compound & space group & method & result \\
\hline
ordered Cd₀.₈Hg₀.₂S₀.₂Te₀.₈ & R3m & PET-MAD-S 1.6+D3(BJ) (machine-learned potential) & Hill shear modulus 11.83 GPa; isotropic Young's modulus in the Voigt–Reuss–Hill (VRH) scheme 32.52 GPa; single-crystal elastic constant C11 63.04 GPa; single-crystal elastic constant C12 33.69 GPa; single-crystal elastic constant C13 30.76 GPa; single-crystal elastic constant C33 71.14 GPa \\
HgHfF₆ & Fm-3m & PET-MAD-S 1.6 (machine-learned potential) & Hill shear modulus 12.91 GPa; isotropic Young's modulus in the Voigt–Reuss–Hill (VRH) scheme 36.55 GPa; single-crystal elastic constant C11 135.0 GPa; single-crystal elastic constant C12 40.32 GPa; single-crystal elastic constant C44 3.14 GPa; Poisson's ratio (Voigt–Reuss–Hill average) 0.415 \\
V₆B₃C & Amm2 & MACE-MPA-0 (machine-learned potential) & Hill shear modulus 163.8 GPa; isotropic Young's modulus in the Voigt–Reuss–Hill (VRH) scheme 414.6 GPa; Poisson's ratio (Voigt–Reuss–Hill average) 0.265; aggregate compressional wave velocity V_P 9.252 km/s; S-wave velocity of the polycrystalline material 5.230 km/s; Debye temperature (elastic) 811.9 K \\
Ca₂AgAuP₂ & C2/m & PET-MAD-S 1.6 (machine-learned potential) & Hill shear modulus 37.68 GPa; isotropic Young's modulus in the Voigt–Reuss–Hill (VRH) scheme 95.40 GPa; highest Γ-point phonon frequency of the simulation cell 310.3 cm⁻¹; mixing energy relative to CaAuP and CaAgP in the P63/mmc structure 4.069 meV/atom; Poisson's ratio (Voigt–Reuss–Hill average) 0.266; aggregate compressional wave velocity V_P 4.462 km/s \\
K₂SCl₆ & C2/m & PBEsol & Hill shear modulus 8.38 GPa; isotropic Young's modulus in the Voigt–Reuss–Hill (VRH) scheme 21.34 GPa; Poisson's ratio (Voigt–Reuss–Hill average) 0.273; aggregate compressional wave velocity V_P 3.358 km/s; S-wave velocity of the polycrystalline material 1.875 km/s \\
BaNiZnBr₆ & P312 & PBEsol & Hill shear modulus 11.42 GPa; isotropic Young's modulus in the Voigt–Reuss–Hill (VRH) scheme 30.67 GPa; single-crystal elastic constant C11 55.25 GPa; single-crystal elastic constant C12 27.98 GPa; single-crystal elastic constant C13 24.13 GPa; single-crystal elastic constant C33 36.78 GPa \\
HfSH₂ & R3m & PET-OMAD-S (machine-learned potential) & Hill shear modulus 97.15 GPa; isotropic Young's modulus in the Voigt–Reuss–Hill (VRH) scheme 234.5 GPa; single-crystal elastic constant C11 267.1 GPa; single-crystal elastic constant C12 62.44 GPa; single-crystal elastic constant C13 58.64 GPa; single-crystal elastic constant C33 308.3 GPa \\
Mg₃PbSe₄ & Pmmm & PET-OMat-S (machine-learned potential) & Hill shear modulus 33.02 GPa; isotropic Young's modulus in the Voigt–Reuss–Hill (VRH) scheme 82.33 GPa; Poisson's ratio (Voigt–Reuss–Hill average) 0.247; aggregate compressional wave velocity V_P 4.319 km/s; S-wave velocity of the polycrystalline material 2.504 km/s; Debye temperature (elastic) 288.9 K \\